Simulation summary

1. LaPtGe2(001) (Cmcm, #63), 11.0 Å thick: HSE06 (remark: doubtful: it includes the strain energy of another functional's geometry) surface energy 1.0 J/m²
2. HfSn2S3Se3 (R3), sheet, 1 layer: optPBE-vdW (remark: doubtful: it includes the strain energy of another functional's geometry) energy of formation -0.6 eV per atom
3. Hf2GaC (R3m, #160), neutral point defect V_{Hf} (site 2 of 2), 28-atom simulation cell, with respect to the elemental phases: HSE06 (remark: doubtful: it includes the strain energy of another functional's geometry) defect formation energy 5.6 eV
4. Sc8GeAs5 (I-4, #82), point defect Y_{Sc} (site 2 of 2), 1 of 16 replaced: r2SCAN lattice constant a 8.219 Å, lattice constant c 8.198 Å, mean distance from the doped site to its 9 nearest neighbours 2.997 Å, change in volume per atom 1.460 %
5. ordered CdTe0.5Se0.5 (P-4m2, #115): SevenNet-0 (machine-learned potential) highest zone-centre vibration of the computed cell 155.5 cm⁻¹, energy of mixing from CdSe and CdTe in the F-43m structure 8.448 meV/atom
6. TaW3S7Se (Cm, #8), neutral point defect V_{S} (site 2 of 7), supercell of 24 atoms: r2SCAN density of states within about 0.4 eV of the Fermi level 0.285 states/eV per atom
7. Hf4SiN2 (Cmcm, #63), point defect Ge_{Si}, 1 of 4 replaced: PBEsol substitution energy 0.2 eV
8. Pt6Ag2Zn (Fmmm, #69): MACE-MPA-0 (machine-learned potential) volume 16 Å³ per atom
9. NbWO4 (I41md, #109): PBEsol (remark: without LO-TO splitting) top optical phonon 789 cm⁻¹
10. ordered ReS0.5Te1.5 (P-1, #2), 2D sheet, layer number N = 1: r2SCAN+D3(BJ) cleavage energy 0.4 J/m²
11. rock-salt PbSe (Fm-3m), Li substituting for Pb, 1 in 16: HSE06 substitution energy -0.1 eV
12. FeB-type ZrSi(110), 6.6 Å thick: SevenNet-l3i5 (machine-learned potential) surface energy 1.8 J/m²
13. Fe3Pd2Ni2 (P-1, #2): PBEsol lattice constant a 3.550 Å, lattice constant b 4.510 Å, lattice constant c 5.836 Å, density 9.718 g/cm³, mean distance to the nearest neighbour 2.513 Å, mean distance from Pd to its 12 nearest neighbours 2.589 Å
14. Ca2Ta2O7 (Fd-3m, #227), point defect H_{O} (next to 4 Ca), 1 of 28 replaced: PBEsol (remark: doubtful: the moment doesn't fit the electron count, so bands are partly filled on this k-mesh) net spin moment of the cell 0.775 μB, largest spin moment on one atom 0.100 μB
15. Co2Se3 (R-3c, #167): PBEsol lattice constant a 5.969 Å, lattice constant c 15.45 Å, density 7.413 g/cm³, mean distance to the nearest neighbour 2.313 Å, shortest distance between two atoms 2.313 Å
16. BaLa2PdO5 (P4/mbm, #127), point defect In_{Pd}, 1 of 4 replaced: HSE06 substitution energy 1.3 eV
17. YS, (001)-oriented slab, approx. thickness 11 Å, Lu instead of the outermost Y: HSE12s calculated band gap 0.0 eV
18. Ba2ZnGa4Si3 (P-4m2), neutral Si vacancy (4-fold site), 30-atom cell: WC density of states within about 0.4 eV of the Fermi level 0.293 states/eV per atom
19. Ga12Al6ON14As3 (P31m, #157): LDA density of states within about 0.4 eV of the Fermi level 0.153 states/eV per atom
20. rock-salt NpS(001), 8.1 Å thick: PBEsol+D4 work function 2.9 eV
21. Gd2CuO4 (Cmce, #64), neutral point defect V_{Gd}, supercell of 28 atoms: PBEsol+DMFT largest lasting moment of a d shell in the paramagnet 0.014 μB, largest instantaneous moment of a d shell 0.459 μB
22. HfCrRuAl(110) (F-43m, #216), 6.6 Å thick: AM05 net moment 0.8 μB per atom
23. ordered W0.25Mo0.75 (Pm-3n, #223), neutral point defect V_{Mo}, supercell of 32 atoms: HSE06 density of states within about 0.4 eV of the Fermi level 0.472 states/eV per atom
24. Pd2Au8Ag, (110) film, about 8 Å thick (on the ordered crystal's own axes), with Hg for the outermost Au: N12 (remark: doubtful) density of states within about 0.2 eV of the Fermi level 0.307 states/eV per atom
25. Fe5Al2 (R-3m), neutral Al vacancy, 28-atom cell: r2SCAN density of states within about 0.4 eV of the Fermi level 0.514 states/eV per atom, spin polarisation near the Fermi level -27.58 %, net spin moment of the cell 49.69 μB, largest spin moment on one atom 2.873 μB
26. Co2Pt3Cu7 (Cmmm): r2SCAN+rVV10 (remark: doubtful: it includes the strain energy of another functional's geometry) energy of mixing from Co5Cu7 and Pt5Cu7 in the Cmmm structure -48.25 meV/atom
27. AgMnInTe3 (P1, #1), neutral point defect Ag_{Mn}, 36-atom simulation cell, with respect to the elemental phases: LDA (remark: doubtful: it includes the strain energy of another functional's geometry) defect formation energy 0.0 eV
28. TiRhCuSn (F-43m, #216), neutral point defect Ti_{Cu}, 32-atom simulation cell, with respect to the elemental phases: PBEsol (remark: doubtful) defect formation energy -0.3 eV
29. RbNaMgO2 (C2/c), (001) surface, 4.6 Å film: r2SCAN calculated band gap 1.9 eV
30. CsNaSb (I4/mmm), (100) surface, 8.2 Å film: PBEsol density of states within about 0.2 eV of the Fermi level 0.727 states/eV per atom
31. AuSn(001) (Pnma, #62), 11.1 Å thick: TASK work function 3.9 eV
32. CrFe2PtPd2 (C2/m, #12): PBEsol net moment 1.5 μB per atom